Crystal & Symmetry & Case & Functional & Result \\
\hline
Sn4S7Se & Pm & +1.5% uniaxial strain along [100] & PBE+D3(BJ) & CBM effective mass 0.37 mₑ \\
WTiCGe & R3m, no. 160 & - & PET-MAD-S 1.6 (machine-learned potential) & elastic stiffness coefficient c44 80.88 GPa; Hill-averaged Poisson ratio 0.272; aggregate compressional wave velocity V_P 5.049 km/s; isotropic aggregate V_S 2.824 km/s; Debye temperature (elastic) 394.4 K \\
Sr3Pt2O7 & C2/m & - & MACE-MPA-0 (machine-learned potential) & lowest q = 0 optical phonon frequency ν_opt (minus sign if imaginary) -115.6 cm⁻¹ \\
Mo2Ni3P & P63/mmc, no. 194 & -1.5% (10-10) biaxial strain & SevenNet-l3i5 (machine-learned potential) & strain-induced change in total energy 7.603 meV per atom; average of the two in-plane principal stresses (tension taken as positive) -6.856 GPa \\
GaAlAsSb & P3m1 & +3.6% shear strain between [1-100] and [0001] & GGA-PBEsol & lowest q = 0 optical phonon frequency ν_opt (minus sign if imaginary) 45.47 cm⁻¹ \\
BaSr2P2O8 & R-3m & +4.5% biaxial strain in the (0001) plane & GGA-PBE & strain perpendicular to the (0001) plane -2.497 % \\
RuO2 & Pa-3 & - & GGA-PBEsol & density of electronic states g(E) within roughly 0.4 eV on either side of the Fermi level 0.487 states/eV per atom; relative energy (rutile phase = 0) 43.80 meV per atom \\
MgHgSe2 & R3m, no. 160 & -0.8% (0001) biaxial strain & MACE-MPA-0 (machine-learned potential) & strain-induced change in total energy 0.931 meV per atom; average of the two in-plane principal stresses (tension taken as positive) -0.649 GPa \\